Cr2OTeI2 [Pmm2, orthorhombic] was studied in rev-vdW-DF2, where its density of states within about 0.2 eV of the Fermi energy equals 0.565 states/eV per atom, its spin polarization P close to the Fermi level equals 89.84 % and its maximum atom-resolved spin moment equals 3.320 μ_B.
CaLaNi2S6 [Fm-3m, cubic] was studied in revPBE, where its density of states within about 0.2 eV of the Fermi energy equals 0.624 states/eV per atom.
CoAl3 [Pm-3m, cubic] (under uniaxial strain of +1.5% in the [111] direction) was studied in DFT-PBEsol, where its density of states within about 0.2 eV of the Fermi energy equals 0.374 states/eV per atom, its mean Fermi speed equals 5.458 10⁵ m/s and its strain-induced change in total energy equals 1.578 meV/atom.
TiMoN [P3m1, trigonal] was studied in PW91, where its density of states within about 0.2 eV of the Fermi energy equals 0.403 states/eV per atom and its mean Fermi speed equals 4.930 10⁵ m/s.
Within r2SCAN+SOC, Ta2PtCu [P4/mmm, tetragonal] is found to have a density of states within about 0.2 eV of the Fermi energy of 0.846 states/eV per atom.
Within DFT-PBEsol, CaBAs [C2/m, monoclinic] ((001)-plane biaxial strain: -3.6%, cell clamped out of plane) is found to have a density of states within about 0.2 eV of the Fermi energy of 0.692 states/eV per atom, a strain-induced change in total energy of 22.57 meV/atom and an avg. in-plane stress (+ = tension) of -4.997 GPa.
Within optB88-vdW, Ti2NbN3 [I4/mmm, tetragonal] ((001) in-plane biaxial strain of +2.25%) is found to have a density of states within about 0.2 eV of the Fermi energy of 0.474 states/eV per atom.
Within DFT-PBE, Ru [Fm-3m, cubic] is found to have a density of states within about 0.2 eV of the Fermi energy of 1.113 states/eV per atom, a mean Fermi speed of 6.665 10⁵ m/s, a Voigt–Reuss–Hill shear modulus of 183.7 GPa, a modulus of elasticity (Hill average) of 459.0 GPa, a C11 of 469.2 GPa and a C12 of 223.1 GPa. As measured, Ru (P63/mmc) has a shear modulus of 176 GPa and a Young's modulus of 413.7 GPa (polycrystal, 293 K).
Within DFT-PBE, Ba2ZrNbO6 [P4/mmm] is found to have a density of states within about 0.2 eV of the Fermi energy of 0.236 states/eV per atom.
Within r2SCAN+D3(BJ), Li2CuBi [Fm-3m] (at 16 GPa) is found to have a density of states within about 0.2 eV of the Fermi energy of 0.258 states/eV per atom and a mean Fermi speed of 8.357 10⁵ m/s.
Within DFT-PBEsol, HfZr2MoC2N2 [Cm, monoclinic] ((001)-plane biaxial strain: +2.25%, cell clamped out of plane) is found to have a density of states within about 0.2 eV of the Fermi energy of 0.539 states/eV per atom, a strain-induced change in total energy of 19.80 meV/atom and an avg. in-plane stress (+ = tension) of 11.15 GPa.
Within WC, Zr2FePt3 [R-3m, rhombohedral] (remark: doubtful) is found to have a density of states within about 0.2 eV of the Fermi energy of 1.294 states/eV per atom.
NiPdGeSi [Pm, monoclinic] was studied in DFT (LDA), where its density of states within about 0.2 eV of the Fermi energy equals 0.256 states/eV per atom.
HfAgSi2 [P4/nmm] was studied in DFT-PBEsol, where its density of states within about 0.2 eV of the Fermi energy equals 0.373 states/eV per atom.
Within DFT (LDA), AgAlTe2 [Amm2, orthorhombic] (under an applied pressure of 1 GPa) is found to have a density of states within about 0.2 eV of the Fermi energy of 0.234 states/eV per atom and a mean Fermi speed of 9.343 10⁵ m/s.
Within PW91, Ba2CrMnO6 [P-3m1] is found to have a density of states within about 0.2 eV of the Fermi energy of 0.479 states/eV per atom, a spin polarization P close to the Fermi level of 78.12 % and a maximum atom-resolved spin moment of 2.181 μ_B.
Within DFT-r2SCAN, a 2D slab of TaSSe (in-plane strain: +1%, biaxial) is found to have a density of states within about 0.2 eV of the Fermi energy of 0.792 states/eV per atom, a strain-induced change in total energy of 3.181 meV/atom and an average in-plane stress (tensile positive) of 1.489 N/m.
Within DFT-PBE, NiAg [P4/mmm] (remark: doubtful) is found to have a density of states within about 0.2 eV of the Fermi energy of 1.278 states/eV per atom and a spin polarization P close to the Fermi level of -59.84 %.
Within PW91, NaLiBa6N2 [P-6m2, hexagonal] is found to have a density of states within about 0.2 eV of the Fermi energy of 0.755 states/eV per atom.
Within revPBE, WAsI [P-6m2] (at 1 GPa) is found to have a density of states within about 0.2 eV of the Fermi energy of 0.740 states/eV per atom.
Within RPBE, Sb [Pm-3m, cubic] (remark: doubtful) is found to have a density of states within about 0.2 eV of the Fermi energy of 0.526 states/eV per atom and an energy difference ΔE with respect to the R-3m phase of 80.28 meV/atom.
Within DFT-PBE, NbCrN2 [Pmm2, orthorhombic] (under uniaxial strain of +1.2% in the [001] direction) is found to have a density of states within about 0.2 eV of the Fermi energy of 0.488 states/eV per atom, a mean Fermi speed of 2.530 10⁵ m/s, a strain-induced change in total energy of 2.425 meV/atom and an axial stress under uniaxial loading (tensile positive) of 6.430 GPa.
Within WC, Cu [Fm-3m] is found to have a density of states within about 0.2 eV of the Fermi energy of 0.299 states/eV per atom and a mean Fermi speed of 10.87 10⁵ m/s.
Within DFT-PBE, TaNi2 [I4/mmm] (at 9 GPa) is found to have a density of states within about 0.2 eV of the Fermi energy of 0.439 states/eV per atom, a mean Fermi speed of 4.193 10⁵ m/s, a direction-averaged Drude plasma frequency of 4.252 eV, a Drude plasma frequency for light polarized in the basal plane of 4.405 eV, an intraband plasma frequency ωp (E ∥ c) of 3.929 eV and a product of resistivity and electron mean free path, averaged over directions of 12.92 10⁻¹⁶ Ω m².